Simulation summary

| Crystal | Symmetry | Case | Functional | Remark | Result |
|---|---|---|---|---|---|
| tetragonal VIr4Pd3 | I4/mmm, no. 139 | on the lattice of VIr4Ni3 | PBEsol | - | bulk elastic modulus 495 GPa |
| tetragonal LaNi2S4 | I4_1/a, no. 88 | spins alternating (110) planes | optB88-vdW | - | net magnetization 0.0 μ_B/atom |
| orthorhombic LaY2RhPd2Ge3 | Amm2, no. 38 | - | mBEEF | - | ΔH_f -1.0 eV/atom |
| rhombohedral ScBN2 | R3m, no. 160 | - | r2SCAN | doubtful | hole effective mass m_h* harmonically averaged over directions 0.724 m₀ |